trigonal GaAl$_2$PAs$_2$ (space group #156), under 1 GPa pressure | PBEsol | lowest zone-center optical phonon frequency (negative if imaginary) 58.53 cm^-1 | average lattice thermal conductivity at room temperature 30.61 W/m·K | κ$_L$ (⊥ c, 300 K) 34.58 W/m·K | lattice thermal conductivity κ$_L$ along c at room temperature 22.68 W/m·K | orientation-averaged phonon thermal conductivity at room temperature for isotopically pure material 30.92 W/m·K
tetragonal CaFeCoP$_2$ (space group #119), keeping the BaFeCoP$_2$ lattice | HSE06 (remark: without LO-TO splitting) | ω$_{max}$(Γ) 391 cm^-1
SrAuGe3 (space group I4mm) | r²SCAN | ρ$_0$ × λ (∥ c) 69.94 10⁻¹⁶ Ω m²
monoclinic ordered Mg$_{0.25}$Cd$_{0.5}$Zn$_{0.25}$S$_{0.25}$Se$_{0.75}$ (space group #6) | PBEsol | hole eff. mass (directional harmonic avg.) 0.264 m_0 | VRH shear modulus G 18.02 GPa | polycrystalline Young's modulus (Hill) 48.69 GPa | Poisson's ratio from the Hill-averaged bulk and shear moduli 0.351 | polycrystalline P-wave velocity 4.041 km/s
hexagonal HfZrSbN (space group #187) | r²SCAN | ρ$_{ab}$ (phonon-limited, 300 K) 32.29 μΩ cm | phonon-limited resistivity along the c axis at room temperature 26.82 μΩ cm | λ$_e$-ph 0.460 | conduction-electron mean free path at room temperature 6.386 nm
tetragonal SrCa$_2$LaRu (space group #123) | PBEsol (remark: without LO-TO splitting) | ω$_{max}$(Γ) 191 cm^-1
orthorhombic Al$_4$NP$_2$As (space group #25) | HSE06 | calculated E$_g$ (direct) 1.548 eV
monoclinic CuAgHgSnSe$_2$Te$_2$ (space group #5), -0.8% (010) biaxial strain | r²SCAN (remark: without LO-TO splitting) | ω$_{max}$(Γ) 206 cm^-1
tetragonal Sr$_4$PbTe$_5$ (space group #139) | optB86b-vdW (remark: doubtful: it includes the strain energy of another functional's geometry) | heat of formation -1.51 eV/atom
monoclinic Mg$_2$Ta$_2$O$_7$ (space group #12) | HSE03+SOC | V/N 13.6 Å³ per atom
tetragonal IrPd$_3$Cu$_4$ (space group #123) | r2SCAN-L | mean density of states in a window of roughly ±0.2 eV centred on E$_F$ 0.939 states/eV per atom
tetragonal Ta$_5$Pd (space group #123) | PBEsol | bulk modulus B 214 GPa
hexagonal CaGa$_2$ (space group #194) | PET-OMAD-S (machine-learned potential) | V/N 20.4 Å³ per atom
orthorhombic Fr$_2$SeS$_2$ (space group #36) | PBEsol (remark: doubtful) | ε$_s$ 8.8
orthorhombic MgSiPSb (space group #24) | HSE06 | V/N 25.0 Å³ per atom
cubic AgI (space group #225) | r2SCAN+D3(BJ) | ε$_∞$ (isotropic average) 6.601 | n$_{avg}$ (long-wavelength limit, mean over directions) 2.569 | birefringence (n$_e$ − n$_o$) 0.000 [experiment: AgI (iodyrite, P63mc): size of the birefringence 0.01 (single crystal, at 589 nm); AgI (phase not stated): electronic permittivity 4.91 (low temperature); AgI (wurtzite, P63mc): refractive index 2.22]